Relaxed structures from a DFT study of Zn on Al's site near the interface of amorphous Al2O3 on amorphous InGaZnO4

They can include metastable forms and reference structures, such as a clean host or a free molecule. Learned potentials proposed many of the starting structures, and made any amorphous part.

A periodic cell (Al51Ga20In20O158Zn21, charge -1), relaxed in r2SCAN:
270
Lattice="11 0 0 0 11 0 0 0 25.6374" pbc="T T T"
Ga 8.277 3.734 0.22
O 7.704 9.684 0.201
O 0.291 9.92 0.232
O 5.421 6.974 0.3
In 2.518 3.905 0.468
Zn 6.852 0.294 0.642
Zn 3.535 0.524 0.635
Ga 5.602 5.253 1.028
O 8.899 5.324 1.019
In 10.893 6.139 1.129
In 3.506 7.434 1.071
O 1.365 7.709 1.126
In 9.425 9.122 1.065
O 5.852 3.262 1.168
O 3.748 5.281 1.445
O 3.063 2.183 1.62
O 9.023 2.673 1.589
Zn 10.923 2.893 1.622
O 3.332 9.811 1.567
O 0.365 0.976 1.731
Zn 1.465 9.638 1.827
O 0.831 4.48 2.196
O 5.796 0.308 2.348
O 9.636 7.519 2.522
Ga 5.794 2.135 2.562
O 8.828 10.553 2.591
O 6.361 5.621 2.807
Zn 8.4 5.778 2.876
O 4.316 7.711 3.048
Ga 10.392 0.305 3.125
Ga 2.838 2.029 3.417
In 4.279 9.897 3.443
Zn 8.841 2.88 3.49
O 0.425 9.72 3.5
O 1.072 6.738 3.717
O 7.144 2.101 3.828
O 4.584 2.705 3.869
Zn 4.957 4.719 3.908
Ga 1.33 4.889 3.954
Ga 10.727 7.974 3.957
O 2.906 0.366 4.144
O 9.291 4.576 4.226
In 7.383 10.93 4.155
Zn 2.894 7.137 4.259
In 6.025 7.34 4.3
O 1.651 3.023 4.361
O 10.116 1.491 4.509
O 6.015 9.407 4.454
O 3.196 5.21 4.566
O 7.903 6.935 5.041
Zn 1.619 10.185 5.036
O 2.985 8.844 5.12
Ga 5.713 2.448 5.482
O 6.146 4.264 5.496
O 8.743 10.088 5.552
Zn 0.122 2.959 5.656
O 10.638 8.126 5.759
O 0.826 4.908 5.881
In 8.247 5.02 5.946
O 6.585 0.922 5.955
O 5.046 6.842 6.13
In 2.786 4.048 6.356
In 9.777 0.561 6.521
O 4.141 2.336 6.576
In 8.663 8.251 6.621
Zn 0.278 6.54 6.719
O 0.834 10.749 6.728
In 3.871 8.309 6.94
O 9.723 2.64 7.045
Zn 2.734 0.942 7.093
O 1.488 2.532 7.171
O 4.135 10.411 7.314
Zn 5.626 5.401 7.364
O 9.399 6.303 7.392
O 1.734 7.689 7.607
In 6.347 10.838 7.676
O 7.41 4.439 7.779
O 7.023 8.825 7.823
Ga 0.805 9.299 7.9
O 3.975 4.516 8.016
O 8.422 0.429 8.171
In 8.071 2.568 8.517
Ga 4.392 2.727 8.546
O 10.106 9.045 8.616
O 6.06 1.894 8.655
In 0.236 3.054 8.797
Zn 8.523 5.519 9.02
O 3.307 1.184 9.116
O 4.178 8.336 9.052
Ga 3.859 10.235 9.22
O 5.913 6.114 9.262
O 1.94 9.772 9.352
O 10.934 1.113 9.523
O 9.425 3.816 9.648
Zn 2.248 7.602 9.578
In 6.288 8.15 9.669
O 5.672 10.409 9.821
O 1.688 3.892 10.008
In 9.34 10.939 10.019
Zn 1.629 0.527 10.123
Ga 9.981 7.901 10.131
O 8.312 7.067 10.225
Ga 4.691 5.287 10.346
O 4.528 3.423 10.375
O 0.483 6.922 10.371
Zn 6.091 1.286 10.563
O 8.049 1.519 10.603
O 3.199 6.412 10.763
Ga 2.875 3.001 11.195
O 9.765 9.368 11.302
In 1.21 5.328 11.598
O 2.176 1.392 11.71
In 9.197 2.845 11.733
O 3.386 9.359 11.835
O 5.901 8.484 11.944
O 5.442 5.927 12.013
Zn 7.533 6.277 11.972
Ga 4.226 7.511 11.975
O 5.205 1.232 12.244
O 10.97 3.67 12.246
O 8.131 4.535 12.392
Zn 5.005 10.331 12.382
O 2.85 4.241 12.527
O 10.133 1.065 12.771
Ga 0.957 1.249 13.074
Ga 9.812 8.935 13.107
O 8.309 7.755 13.201
Ga 2.303 9.116 13.342
Zn 4.348 4.912 13.449
O 0.561 8.268 13.414
O 3.282 7.338 13.513
O 0.591 5.608 13.637
Ga 5.924 2.046 13.693
O 7.783 2.179 13.757
Ga 6.698 8.436 13.764
O 1.55 10.743 13.947
O 5.88 3.851 14.008
Al 0.077 3.985 14.033
O 6.256 10.194 14.043
Al 7.764 4.056 14.051
O 1.035 2.533 14.341
O 9.513 9.931 14.599
Al 0.663 6.974 14.651
In 9.309 1.066 14.792
O 9.464 3.783 14.825
O 7.486 5.577 15.023
O 3.147 9.226 15.102
O 5.756 7.603 15.211
Al 3.669 7.505 15.343
O 5.32 1.451 15.379
O 4.151 5.698 15.367
O 10.216 7.224 15.607
O 1.996 6.775 15.735
Al 1.988 10.421 15.704
Al 6.186 10.924 15.655
Al 5.855 5.676 15.831
O 3.094 3.42 15.869
Al 1.438 2.528 16.097
O 0.69 4.271 16.136
Al 2.477 5.071 16.135
Al 8.648 6.486 16.059
Al 9.855 8.964 16.066
O 7.828 0.291 16.205
O 2.275 1.005 16.32
Al 4.603 2.744 16.449
O 8.203 8.247 16.35
O 0.493 9.633 16.392
O 10.563 1.864 16.463
Al 9.849 3.569 16.659
O 5.769 4.084 16.78
O 5.537 9.744 16.767
Al 6.525 8.225 16.929
O 8.096 2.765 17.2
O 8.936 5.118 17.169
O 4.003 7.66 17.327
O 6.681 6.389 17.353
Al 7.315 4.272 17.613
O 2.735 10.135 17.658
Al 7.888 1.119 17.772
O 2.564 5.24 17.91
Al 4.225 9.324 17.871
O 4.294 1.909 17.957
O 1.552 2.581 18.074
Al 1.018 9.545 18.115
Al 2.635 1.035 18.174
O 10.308 3.49 18.495
Al 2.846 6.883 18.458
O 6.484 0.514 18.648
Al 10.88 1.772 18.614
Al 1.161 4.308 18.625
O 1.428 7.907 18.602
O 10.22 9.061 18.574
O 9.325 0.768 18.728
O 6.773 8.506 18.698
O 0.885 0.206 18.801
O 0.105 5.723 18.869
Al 7.216 6.809 19.129
Al 9.455 5.017 19.231
O 7.516 4.669 19.314
O 8.949 6.811 19.322
Al 10.714 7.404 19.277
Al 5.104 1.437 19.5
O 4.573 9.452 19.597
Al 9.456 10.262 19.647
Al 6.353 9.915 19.834
O 3.337 0.829 19.924
O 3.542 6.723 20.09
O 6.028 6.328 20.343
O 0.416 1.908 20.428
O 5.983 2.79 20.41
O 1.848 4.246 20.351
O 7.988 10.133 20.521
Al 0.944 0.197 20.694
Al 6.208 4.574 20.743
O 1.96 9.714 20.764
O 5.657 0.355 20.935
O 9.773 4.696 20.964
O 0.108 7.435 21.007
Al 3.681 10.302 20.968
Al 2.946 5.424 21.1
O 10.412 10.379 21.075
Al 4.975 7.495 21.208
Al 1.26 2.987 21.462
O 6.233 8.766 21.485
O 4.382 4.511 21.631
Al 6.624 1.685 21.745
Al 0.078 5.758 21.831
Al 1.647 8.167 21.763
O 3.583 8.475 22.006
O 8.262 2.344 22.212
O 1.855 6.292 22.182
Al 7.614 9.611 22.174
O 7.171 4.817 22.281
Al 8.858 4.177 22.413
O 0.981 0.451 22.506
O 2.647 2.452 22.481
O 0.46 3.977 22.642
O 3.842 0.004 22.715
Al 4.124 3.297 22.874
Al 10.6 10.225 22.857
O 5.089 6.721 22.994
O 9.088 9.06 22.992
O 7.131 0.168 23.071
O 5.573 2.292 23.094
O 9.852 5.923 23.121
Al 2.436 0.857 23.281
O 0.77 8.86 23.265
Al 6.506 5.828 23.614
Al 5.352 0.004 23.679
Al 4.156 8.114 23.655
Al 8.545 1.52 23.787
Al 9.271 7.433 23.762
O 7.604 7.088 24.092
O 9.981 0.515 24.165
O 9.287 3.562 24.18
O 5.293 9.33 24.212
Al 0.051 3.956 24.319
O 4.036 3.523 24.632
O 2.806 8.001 24.744
O 2.116 0.562 24.946
Al 5.707 2.73 24.991
O 6.55 4.579 24.96
Al 1.03 8.387 24.996
O 7.471 2.001 25.145
O 5.168 0.911 25.231
O 0.977 5.15 25.216
O 10.261 7.67 25.232
O 0.558 2.596 25.344
Zn 6.596 8.299 25.254
Al 0.407 0.755 25.483

A periodic cell (Al51Ga20In20O158Zn21, charge +1), relaxed in r2SCAN:
270
Lattice="11 0 0 0 11 0 0 0 25.6374" pbc="T T T"
O 7.74 9.694 0.145
Ga 8.32 3.742 0.203
O 0.31 9.918 0.237
In 2.539 3.908 0.496
O 5.601 7.049 0.648
Zn 6.894 0.279 0.707
Zn 3.535 0.526 0.669
Ga 5.633 5.199 1.11
O 8.95 5.307 1.089
In 3.528 7.441 1.089
In 9.44 9.115 1.071
O 5.793 3.201 1.198
In 10.93 6.136 1.153
O 1.379 7.71 1.159
O 3.777 5.307 1.416
O 9.04 2.721 1.611
Zn 10.956 2.886 1.625
O 3.348 9.801 1.593
O 0.346 0.968 1.73
O 3.037 2.172 1.652
Zn 1.475 9.639 1.845
O 0.863 4.468 2.211
O 5.814 0.284 2.381
O 9.641 7.528 2.541
Ga 5.796 2.111 2.609
O 8.808 10.57 2.564
O 6.377 5.537 2.893
Zn 8.432 5.786 2.937
Ga 10.383 0.295 3.13
O 4.306 7.678 3.092
Ga 2.833 2.015 3.451
Zn 8.849 2.864 3.522
O 0.418 9.719 3.511
In 4.286 9.878 3.473
O 1.064 6.72 3.748
O 7.154 2.091 3.859
O 4.583 2.683 3.912
Zn 4.959 4.691 3.989
Ga 1.319 4.868 3.982
Ga 10.729 7.974 3.978
O 2.914 0.35 4.17
In 7.38 10.908 4.168
O 9.328 4.552 4.256
Zn 2.883 7.115 4.285
In 6.037 7.312 4.319
O 1.644 3.008 4.392
O 10.113 1.478 4.516
O 6.024 9.374 4.471
O 3.19 5.194 4.591
O 7.924 6.898 5.044
Zn 1.616 10.176 5.046
O 2.978 8.823 5.129
Ga 5.693 2.413 5.524
O 8.757 10.072 5.542
O 6.145 4.232 5.567
Zn 0.119 2.943 5.677
O 10.644 8.12 5.783
O 0.824 4.899 5.912
O 6.553 0.878 5.958
In 8.291 4.994 5.976
O 5.042 6.812 6.141
In 2.771 4.047 6.401
In 9.772 0.551 6.529
O 4.118 2.329 6.609
In 8.666 8.241 6.628
Zn 0.282 6.533 6.742
O 0.834 10.745 6.737
O 9.702 2.64 7.049
In 3.874 8.286 6.956
Zn 2.714 0.921 7.114
O 1.476 2.526 7.203
O 4.122 10.383 7.335
Zn 5.642 5.371 7.363
O 9.402 6.292 7.415
O 1.738 7.679 7.614
In 6.335 10.811 7.686
O 7.42 4.433 7.8
O 7.013 8.801 7.812
Ga 0.797 9.286 7.898
O 3.983 4.513 8.059
O 8.412 0.413 8.171
In 8.064 2.548 8.532
Ga 4.383 2.7 8.565
O 10.095 9.038 8.615
O 6.053 1.879 8.655
In 0.216 3.056 8.811
Zn 8.521 5.513 9.042
O 3.303 1.159 9.129
O 4.174 8.309 9.075
O 5.913 6.102 9.249
Ga 3.848 10.209 9.246
O 1.925 9.754 9.36
O 10.918 1.114 9.529
Zn 2.23 7.601 9.586
O 9.408 3.811 9.67
In 6.294 8.142 9.668
O 5.674 10.382 9.825
O 1.659 3.901 10.033
In 9.331 10.932 10.022
Zn 1.615 0.519 10.108
Ga 9.969 7.904 10.135
O 8.299 7.066 10.234
Ga 4.652 5.272 10.287
O 4.512 3.408 10.389
O 0.468 6.922 10.373
Zn 6.083 1.262 10.556
O 8.035 1.512 10.602
O 3.176 6.393 10.76
Ga 2.86 3.003 11.195
O 9.745 9.364 11.308
In 1.188 5.344 11.606
O 2.156 1.4 11.693
In 9.168 2.833 11.747
O 3.4 9.355 11.8
O 5.425 5.9 11.979
Zn 7.523 6.291 11.975
Ga 4.225 7.5 11.953
O 5.909 8.456 11.96
O 5.203 1.213 12.237
O 10.921 3.707 12.28
O 8.128 4.552 12.405
Zn 5.018 10.313 12.382
O 2.832 4.239 12.543
O 10.116 1.057 12.748
Ga 0.935 1.248 13.043
Ga 9.806 8.943 13.114
O 8.316 7.746 13.224
Ga 2.305 9.119 13.302
Zn 4.364 4.901 13.415
O 0.561 8.283 13.403
O 3.274 7.352 13.492
O 0.599 5.626 13.645
Ga 5.939 2.033 13.667
O 7.796 2.191 13.743
Ga 6.708 8.439 13.775
O 1.548 10.746 13.897
O 5.881 3.842 13.992
Al 0.068 4.013 14.086
Al 7.757 4.069 14.066
O 6.267 10.195 14.052
O 0.995 2.518 14.322
Al 0.668 7.003 14.647
O 9.503 9.935 14.611
In 9.314 1.065 14.781
O 9.436 3.813 14.849
O 7.474 5.591 15.037
O 3.153 9.247 15.078
O 5.751 7.619 15.224
O 4.146 5.706 15.328
Al 3.674 7.524 15.312
O 5.332 1.461 15.357
O 10.233 7.247 15.621
Al 1.981 10.444 15.634
O 2.002 6.796 15.737
Al 6.194 10.938 15.658
O 3.086 3.415 15.816
Al 5.84 5.715 15.834
Al 8.667 6.498 16.038
Al 1.424 2.529 16.072
O 0.679 4.278 16.062
Al 2.47 5.065 16.07
Al 9.854 8.985 16.092
O 7.832 0.327 16.215
O 2.266 1.007 16.295
Al 4.613 2.774 16.392
O 8.203 8.247 16.358
O 0.505 9.671 16.356
O 10.543 1.882 16.462
Al 9.821 3.58 16.671
O 5.763 4.113 16.761
O 5.554 9.764 16.795
Al 6.535 8.233 16.94
O 8.941 5.159 17.196
O 8.084 2.819 17.25
O 3.986 7.679 17.289
O 6.654 6.404 17.378
Al 7.29 4.339 17.625
O 2.758 10.172 17.688
Al 7.91 1.158 17.774
O 2.527 5.224 17.845
O 4.315 1.944 17.904
Al 4.22 9.324 17.856
O 1.554 2.587 18.048
Al 2.656 1.062 18.129
Al 1.014 9.594 18.065
Al 2.756 6.889 18.321
O 10.332 3.519 18.497
O 1.383 7.951 18.541
O 10.189 9.099 18.513
Al 10.9 1.79 18.636
Al 1.176 4.304 18.637
O 6.501 0.543 18.657
O 6.773 8.521 18.721
O 0.894 0.21 18.821
O 9.337 0.809 18.75
O 0.132 5.742 18.926
Al 9.459 5.042 19.239
Al 7.22 6.804 19.153
Al 10.712 7.448 19.249
O 7.479 4.765 19.335
O 8.965 6.844 19.344
Al 5.129 1.532 19.449
O 4.577 9.371 19.644
Al 9.485 10.293 19.646
Al 6.407 9.984 19.812
O 3.372 0.906 19.87
O 3.48 6.756 19.933
O 1.903 4.24 20.332
O 0.46 1.917 20.438
O 5.975 2.846 20.419
O 5.969 6.421 20.365
O 8.016 10.178 20.54
Al 0.99 0.198 20.71
Al 6.164 4.659 20.794
Al 4.852 7.787 20.755
O 2.106 9.768 20.849
O 5.607 0.389 20.9
Al 3.78 10.51 20.948
O 9.754 4.689 20.97
Al 2.97 5.481 21.036
O 0.154 7.481 20.976
O 10.48 10.332 21.057
Al 1.312 3 21.471
O 6.202 8.813 21.473
O 4.391 4.599 21.648
Al 6.572 1.733 21.767
Al 0.077 5.76 21.812
Al 1.708 8.187 21.786
O 3.63 8.217 22.035
O 1.837 6.287 22.121
Al 7.611 9.59 22.167
O 8.243 2.31 22.253
O 7.178 4.834 22.311
Al 8.85 4.135 22.422
O 1.005 0.47 22.521
O 2.704 2.462 22.485
O 0.479 3.989 22.631
O 3.879 10.974 22.741
Al 4.137 3.387 22.924
Al 10.627 10.219 22.857
O 9.094 9.061 22.974
O 7.085 0.133 23.081
O 5.595 2.39 23.117
O 9.887 5.992 23.084
Al 2.469 0.869 23.301
O 0.794 8.855 23.271
Al 6.59 5.75 23.741
O 5.003 6.41 23.65
Al 4.178 7.937 23.681
Al 8.467 1.371 23.782
Al 9.301 7.457 23.775
Al 5.35 10.868 23.754
O 9.971 0.477 24.148
O 9.302 3.672 24.187
O 7.649 7.07 24.156
O 5.303 9.196 24.226
Al 0.075 3.958 24.316
O 4.046 3.489 24.688
O 2.817 8.003 24.778
O 2.134 0.565 24.96
Al 5.71 2.676 25.027
Al 1.05 8.387 25.018
O 6.647 4.542 25.093
O 5.184 0.85 25.241
O 7.499 1.96 25.168
O 1.001 5.139 25.229
O 10.284 7.671 25.249
O 0.535 2.58 25.334
Zn 6.631 8.264 25.3
Al 0.414 0.747 25.481

A periodic cell (Al51Ga20In20O158Zn21, charge +1), relaxed in r2SCAN:
270
Lattice="11 0 0 0 11 0 0 0 25.6374" pbc="T T T"
O 7.743 9.674 0.194
O 0.308 9.918 0.248
Ga 8.279 3.731 0.283
In 2.536 3.894 0.505
Zn 6.899 0.29 0.647
O 5.59 7.044 0.641
Zn 3.563 0.509 0.663
Ga 5.628 5.194 1.118
O 8.96 5.296 1.075
In 10.935 6.128 1.135
In 3.516 7.436 1.087
In 9.453 9.106 1.102
O 5.837 3.201 1.203
O 1.372 7.708 1.154
O 3.774 5.303 1.417
O 3.074 2.159 1.643
O 9.035 2.676 1.639
O 3.368 9.772 1.574
Zn 10.944 2.875 1.655
O 0.371 0.962 1.76
Zn 1.497 9.637 1.841
O 0.874 4.459 2.197
O 5.813 0.273 2.325
O 9.679 7.494 2.543
Ga 5.823 2.082 2.6
O 8.864 10.518 2.643
O 6.401 5.532 2.89
Zn 8.458 5.759 2.935
O 4.359 7.671 3.083
Ga 10.432 0.279 3.18
Ga 2.874 1.994 3.44
In 4.356 9.878 3.432
O 0.469 9.694 3.517
Zn 8.869 2.811 3.56
O 1.138 6.707 3.735
O 7.164 2.039 3.874
O 4.62 2.666 3.909
Zn 5.007 4.672 4.005
Ga 1.354 4.85 3.965
Ga 10.787 7.941 3.966
O 2.966 0.325 4.148
O 9.336 4.523 4.246
Zn 2.952 7.095 4.298
In 6.094 7.316 4.322
In 7.474 10.896 4.257
O 1.673 2.984 4.367
O 6.087 9.38 4.449
O 10.124 1.446 4.569
O 3.226 5.17 4.576
Zn 1.681 10.144 5.03
O 7.968 6.896 5.064
O 3.056 8.805 5.124
Ga 5.731 2.375 5.525
O 6.183 4.199 5.572
Zn 0.133 2.884 5.656
O 8.813 10.089 5.682
O 10.7 8.08 5.764
O 0.837 4.858 5.88
O 6.635 0.883 6.028
In 8.322 4.982 5.974
O 5.077 6.78 6.121
In 2.785 4.009 6.367
O 4.134 2.295 6.581
In 9.843 0.507 6.743
Zn 0.331 6.496 6.727
In 8.741 8.222 6.682
O 0.92 10.71 6.731
In 3.95 8.271 6.961
Zn 2.745 0.88 7.091
O 9.718 2.62 7.082
O 1.493 2.499 7.181
O 4.185 10.36 7.347
Zn 5.662 5.346 7.36
O 9.453 6.235 7.402
O 1.82 7.621 7.586
O 7.439 4.434 7.802
O 7.018 8.768 7.811
In 6.411 10.801 7.754
Ga 0.856 9.217 7.85
O 3.991 4.49 8.027
O 8.446 0.395 8.377
In 8.061 2.549 8.545
Ga 4.375 2.686 8.534
O 10.146 8.903 8.472
O 6.047 1.883 8.646
In 0.234 3.065 8.782
Zn 8.539 5.524 9.031
O 3.312 1.142 9.102
O 4.207 8.288 9.091
O 5.918 6.077 9.249
Ga 3.871 10.186 9.248
O 1.948 9.719 9.335
O 10.928 1.073 9.391
Zn 2.244 7.573 9.571
O 9.439 3.839 9.661
In 6.317 8.127 9.671
O 5.67 10.394 9.881
Zn 1.619 0.508 10.026
O 1.659 3.915 10.014
Ga 9.98 7.934 10.064
O 8.31 7.079 10.214
Ga 4.658 5.256 10.292
In 9.364 0.179 10.389
O 4.502 3.389 10.377
O 0.47 6.936 10.369
Zn 6.004 1.345 10.558
O 7.937 1.7 10.66
O 3.173 6.371 10.757
Ga 2.841 3.003 11.18
O 9.745 9.357 11.272
O 2.131 1.389 11.632
In 1.184 5.35 11.601
In 9.147 3.01 11.718
O 3.407 9.342 11.785
Ga 4.22 7.488 11.949
O 5.41 5.89 11.98
Zn 7.498 6.353 11.968
O 5.916 8.432 11.969
O 5.175 1.215 12.259
O 10.96 3.676 12.284
Zn 5.04 10.306 12.328
O 8.115 4.641 12.444
O 10.076 1.007 12.485
O 2.813 4.215 12.549
Ga 0.881 1.234 12.947
Ga 9.806 8.927 13.078
O 8.307 7.769 13.23
Ga 2.295 9.118 13.274
Zn 4.354 4.877 13.412
O 0.55 8.277 13.388
O 3.255 7.352 13.482
O 0.568 5.625 13.629
Ga 5.947 2.021 13.674
O 7.812 2.204 13.735
Ga 6.695 8.449 13.791
O 1.503 10.746 13.844
O 5.876 3.829 13.994
Al 0.053 4.008 14.09
Al 7.732 4.095 14.076
O 6.264 10.207 14.051
O 0.827 2.407 14.321
O 9.51 9.981 14.549
Al 0.645 6.999 14.633
In 9.313 1.094 14.759
O 9.41 3.827 14.85
O 7.444 5.608 15.048
O 3.104 9.249 15.063
O 5.723 7.627 15.225
O 4.122 5.704 15.315
Al 3.64 7.526 15.302
O 5.337 1.466 15.367
O 10.203 7.268 15.595
Al 1.928 10.453 15.59
O 1.974 6.788 15.725
Al 6.19 10.941 15.663
O 3.058 3.396 15.771
Al 5.811 5.731 15.841
O 0.671 4.262 15.995
Al 2.45 5.053 16.046
Al 8.643 6.515 16.037
Al 9.821 9.013 16.034
Al 1.386 2.511 16.052
O 7.837 0.326 16.205
O 2.236 0.999 16.276
O 8.177 8.277 16.327
O 0.461 9.691 16.344
Al 4.59 2.778 16.384
O 10.501 1.882 16.479
Al 9.78 3.58 16.668
O 5.729 4.129 16.767
O 5.529 9.768 16.79
Al 6.516 8.245 16.94
O 8.056 2.833 17.239
O 8.925 5.171 17.191
O 3.955 7.679 17.272
O 6.644 6.418 17.376
Al 7.263 4.352 17.624
O 2.729 10.177 17.689
Al 7.897 1.167 17.766
O 2.501 5.216 17.822
Al 4.187 9.324 17.845
O 4.287 1.953 17.899
O 1.53 2.593 18.024
Al 2.63 1.063 18.119
Al 0.983 9.603 18.056
Al 2.724 6.885 18.304
O 10.319 3.534 18.483
O 1.362 7.959 18.529
O 10.18 9.115 18.543
O 6.482 0.555 18.634
Al 10.878 1.798 18.63
Al 1.162 4.304 18.643
O 6.758 8.529 18.715
O 0.87 0.22 18.813
O 9.314 0.828 18.758
O 0.126 5.756 18.915
Al 9.448 5.059 19.217
Al 7.203 6.813 19.157
O 7.468 4.771 19.332
O 8.95 6.855 19.33
Al 10.696 7.463 19.253
Al 5.114 1.546 19.447
O 4.55 9.365 19.63
Al 9.467 10.312 19.657
Al 6.382 9.993 19.801
O 3.328 0.926 19.864
O 3.452 6.753 19.917
O 1.892 4.241 20.332
O 0.447 1.93 20.427
O 5.971 2.837 20.438
O 5.944 6.416 20.354
O 7.989 10.191 20.532
Al 0.98 0.208 20.703
Al 4.831 7.789 20.74
Al 6.152 4.65 20.796
O 2.092 9.77 20.849
O 5.56 0.386 20.86
O 9.756 4.716 20.944
Al 3.767 10.531 20.927
Al 2.952 5.49 21.035
O 0.125 7.487 20.988
O 10.461 10.36 21.068
Al 1.305 2.996 21.472
O 6.184 8.807 21.457
O 4.376 4.617 21.652
Al 6.584 1.685 21.811
Al 0.053 5.766 21.813
Al 1.688 8.198 21.789
O 3.61 8.186 22.034
O 1.806 6.285 22.122
O 8.256 2.352 22.235
Al 7.58 9.62 22.167
O 7.173 4.864 22.309
Al 8.854 4.196 22.396
O 1 0.494 22.513
O 2.697 2.478 22.498
O 0.445 3.975 22.628
O 3.861 10.97 22.728
Al 4.134 3.403 22.931
Al 10.607 10.251 22.866
O 6.984 0.136 23.004
O 9.072 9.08 22.982
O 5.602 2.434 23.116
O 9.828 5.941 23.097
Al 2.466 0.873 23.301
O 0.776 8.876 23.271
Al 6.582 5.758 23.749
O 4.984 6.397 23.681
Al 4.161 7.929 23.682
Al 5.334 10.849 23.735
Al 8.683 1.698 23.849
Al 9.283 7.46 23.768
O 10.009 0.541 24.174
O 9.309 3.541 24.191
O 7.632 7.085 24.156
O 5.282 9.184 24.239
Al 0.09 3.937 24.323
O 4.047 3.498 24.698
O 2.798 7.993 24.771
O 2.144 0.557 24.962
Al 5.711 2.676 25.011
Al 1.038 8.393 25.014
O 6.657 4.552 25.096
O 5.185 0.854 25.212
O 7.502 1.976 25.17
O 1 5.139 25.211
O 10.281 7.668 25.235
Zn 6.624 8.272 25.311
O 0.565 2.584 25.365
Al 0.438 0.745 25.511
